We ran r2SCAN+rVV10 on antipolar orthorhombic (Pbca) ZrO2 doped with 6.25 cat.% Ge (in-plane cell vectors of the polar phase's (001) plane scaled by -1% biaxial strain, own orientation of lowest energy, one special quasi-random Zr30Ge2O64 cell) and found that its Bader charge of Ge (average) is 2.50 e, its Bader charge of Zr (average) is 2.69 e and its Bader charge of O (average) is -1.34 e.